DFT results

DFT-LDA gives SmPd2Bi (space group Fm-3m) (compare: mixture) (remark: 4f levels left out) a LDA equilibrium volume of 19.87 Å^3/atom and a LDA formation energy of -0.732 eV/atom.
DFT-LDA gives In6SnO7(OH)7 (space group P1) (compare: mixture) a LDA equilibrium volume of 9.75 Å^3/atom and a LDA formation energy of -1.679 eV/atom.